Simulation summary

AgIn₄Ta₅ in P4/mmm | r²SCAN | calculated energy band gap 0.0 eV
AlGa₂P₃ in Cm, +2% biaxial strain in the (010) plane | mBJ | electron effective mass m* 0.33 mₑ
wolframite-type nickel molybdate, spins up-up-down | GGA-PBEsol | net magnetization 0.1 μ_B/atom
Pd₂Si₂TiZr in R3m, +1.6% biaxial strain in the (11-20) plane | HSE | cell volume per atom 18 A^3/atom